SiClCH3 adsorbed on W(110) by rev-vdW-DF2 (remark: some starts fell apart, so it may be short-lived) => net adsorbate charge (Bader partitioning of the electron density) -0.36 e, work function change upon adsorption at one adsorbate per 1.14 nm² 0.00 eV, ω_max of the adsorbate (harmonic) 3027 cm^-1
cubic Laves phase Al₂Y by DFT (r2SCAN) (remark: not checked against measurements) => specific Sharvin conductance, (001) plane 0.421 ×10¹⁵ S/m², specific Sharvin conductance, (110) plane 0.429 ×10¹⁵ S/m², specific Sharvin conductance, (111) plane 0.423 ×10¹⁵ S/m², ⟨G/A⟩ in the ballistic limit, averaged over all plane normals 0.429 ×10¹⁵ S/m²